[r²SCAN+rVV10] SrTiO3 (amorphous), reaction Sr-O + H2 → Sr-H + H-O of one molecule with one Sr-O bond, at one 2.55 Å bond picked for a low transition state, with the attacked Sr bonded to 8 O, and the leaving O to 2 Ti and 2 Sr at angles of 99°, 118° and 155° to the bond, with the molecule beside it, before it reacts (remark: a learned potential made the glass; other bonds change too): distance from the attacked Sr to the leaving O = 2.84 Å, distance from the attacked Sr to the molecule's attacking H = 2.52 Å, distance from the molecule's attacking H to the transferred H = 0.77 Å, distance from the leaving O to the transferred H = 2.02 Å